First-principles data

1. Na3Cu5O4 in Cm, neutral O vacancy (next to 2 Cu), 24-atom cell: PBEsol maximum change in position of a host atom 0.216 Å
2. Ir3WO8 in Immm, orthorhombic, neutral N in an interstitial position (N_i), 24 atoms/cell: PBE maximum change in position of a host atom 1.282 Å